Calculated properties

Task: estimate the PBE result for ZrTiO4 (I-4m2) (-1.6% biaxial strain in the (001) plane).
Answer: lowest zone-center optical phonon frequency (negative if imaginary) -99.62 1/cm and direction-averaged optical dielectric constant 5.547

Q: What does PBE+U give for NdTe (Fm-3m)?
A: The magnetization M is 1.64 μB per atom.

Task: estimate the PBEsol result for Co3 Fe1 (Pmm2, orthorhombic) (+1% (001) biaxial strain, out-of-plane dimension fixed).
Answer: density of states within about 0.2 eV of the Fermi energy 1.135 states/eV per atom, average Fermi velocity 2.189 10⁵ m/s, spin polarization near E_F -55.76 %, maximum atom-resolved spin moment 2.396 Bohr magnetons, strain energy per atom 2.535 meV/atom and mean in-plane stress (negative in compression) 4.555 GPa

Task: estimate the PBE+D4 result for As2 Ga4 N1 P1 (I-4, tetragonal).
Answer: formation energy from the elements -0.32 eV/atom

Task: estimate the PET-OMat-S (machine-learned potential) result for a two-dimensional structure of ordered CdSe0.5S0.5.
Answer: formation energy from the elements -0.41 eV/atom

Task: estimate the HSE06@PBE result for C1 Hf1 O1 Sr1 (R3m, rhombohedral).
Answer: calculated band gap 1.85 eV

Task: estimate the r2SCAN result for Al2 Co1 Ni2 Ti1 (Amm2, orthorhombic) (P = 8 GPa).
Answer: lattice constant a 4.013 Å, length of lattice vector b 4.003 Å, unit-cell edge length c 8.826 Å, mass density 6.516 g/cc, mean NN distance 2.391 Å and shortest Ni nearest-neighbour distance 2.365 Å

Q: What does PBEsol give for InGaN2 (P3m1)?
A: The formation energy from the elements is -0.22 eV/atom.

Task: estimate the PBE result for Ge2Si (Cmcm).
Answer: formation energy from the elements 0.03 eV/atom

Experimentally, O2 Si1 (amorphous) has an electron mass of 0.5 m_e (film, tunnelling effective mass, thermally grown thin oxide, Fowler-Nordheim tunnelling).
Q: What does WC give for O2 Si1 (Ima2, orthorhombic) (+2% (001) biaxial strain, out-of-plane dimension fixed)?
A: The CBM effective mass is 1.18 m_0.

Q: What does PBE+U give for Cs2 Fe3 K2 O6 (C2/m, monoclinic)?
A: The formation energy from the elements is -1.60 eV/atom.

Task: estimate the TPSS result for AuAgSn (R3m) (remark: doubtful).
Answer: average Fermi velocity 9.275 10⁵ m/s